First-principles data

Au5Cu3 (I4mm) (at a pressure of 4 GPa) was studied in EAM (force field), where its average volume per atom equals 14 Å³ per atom.

K2ZrBr5Cl (I4mm) was studied in r2SCAN (remark: doubtful), where its average electron effective mass equals 1.48 m_0.

VNi8 (I4/mmm) was studied in rev-vdW-DF2, where its average DOS within approximately ±0.2 eV of the Fermi level equals 1.295 states/eV per atom, its degree of spin polarisation around E_F equals -24.20 % and its maximum site-projected spin moment equals 0.182 μB.

Within HSE06, SrAu2Sn2 (P4/nmm) (remark: doubtful) is found to have an average DOS within approximately ±0.2 eV of the Fermi level of 0.372 states/eV per atom.